DFT results

[HSE06 on r2SCAN geometries] amorphous InGaZnO4 of low density (5.53 g/cm³), O atom (bonded to 2 In, 1 Ga and 1 Zn; 3.94 Å from the defect) at an O vacancy holding one H (charge -1; as H on metal; the missing O was bonded to 2 In and 1 Ga; nearest metals Ga at 2.0 Å, In at 2.6 Å, In at 2.9 Å, Ga at 2.9 Å and Zn at 3.3 Å) (remark: such values missed their lab check; a learned potential made the glass; metals trap two of the electrons, and in HSE06 such forms are almost never as stable as charge +1): quadrupole coupling C_Q of ¹⁷O = 2.49 MHz
[HSE06 on r2SCAN geometries] amorphous oxide with a metal composition of In:Ga:Zn = 5:1:3, O atom (bonded to 2 In and 2 Zn; 3.20 Å from the defect) at an O vacancy holding two H (charge 0; as two H on metals; the missing O was bonded to 3 In and 1 Zn; nearest metals In at 2.0 Å, In at 2.5 Å, Zn at 2.5 Å, In at 2.7 Å and In at 2.8 Å) (remark: such values missed their lab check; a learned potential made the glass; includes a lasting rearrangement of the glass): quadrupole coupling C_Q of ¹⁷O = 2.57 MHz
[HSE06 on r2SCAN geometries] amorphous oxide with a metal composition of In:Ga:Zn = 2:1:1, O atom (bonded to 2 In and 1 Ga; 3.42 Å from the defect) at an O vacancy holding one H (charge +1; as H on metal; the missing O was bonded to 3 In and 1 Zn; nearest metals Zn at 1.9 Å, In at 2.1 Å, In at 2.5 Å, In at 2.6 Å and Zn at 3.5 Å) (remark: such values missed their lab check; a learned potential made the glass): quadrupole coupling C_Q of ¹⁷O = 4.29 MHz
[r2SCAN] amorphous indium zinc oxide with an atomic In:Zn ratio of 1:1, O atom (bonded to 2 In and 2 Zn at 2.06 to 2.41 Å), defect-free, quenched sample 1 (remark: such values missed their lab check; a learned potential made the glass): quadrupole coupling C_Q of ¹⁷O = -1.41 MHz, field-gradient asymmetry η = 0.39
[HSE06 on r2SCAN geometries] amorphous oxide with a metal composition of In:Ga:Zn = 1:1:4, O atom (bonded to 1 Ga and 3 Zn; 3.11 Å from the defect) at an O vacancy holding one H (charge +1; as H on metal; the missing O was bonded to 1 In, 1 Ga and 1 Zn; nearest metals In at 1.8 Å, Zn at 2.5 Å, Ga at 2.6 Å, In at 3.2 Å and Zn at 3.4 Å) (remark: such values missed their lab check; a learned potential made the glass): quadrupole coupling C_Q of ¹⁷O = -2.38 MHz
[HSE06 on r2SCAN geometries] amorphous In-Ga-Zn oxide (In:Ga:Zn = 3:1:2), O atom (bonded to 2 In, 1 Ga and 1 Zn at 1.87 to 2.57 Å), defect-free, quenched sample 7 (remark: such values missed their lab check; a learned potential made the glass; the sign means little, as η is near 1): quadrupole coupling C_Q of ¹⁷O = -2.69 MHz
[HSE06 on r2SCAN geometries] amorphous gallium zinc oxide with an atomic Ga:Zn ratio of 1:1, O atom (bonded to 1 Ga and 2 Zn at 1.83 to 1.97 Å) (the higher in coupling of 2 such), defect-free, quenched sample 1 (remark: such values missed their lab check; a learned potential made the glass): quadrupole coupling C_Q of ¹⁷O = 4.22 MHz
[LAK on r2SCAN geometries] amorphous oxide with a metal composition of In:Ga:Zn = 3:2:1, O atom (bonded to 2 In and 1 Ga at 1.85 to 2.25 Å), defect-free, quenched sample 1 (remark: such values missed their lab check; a learned potential made the glass): quadrupole coupling C_Q of ¹⁷O = 4.79 MHz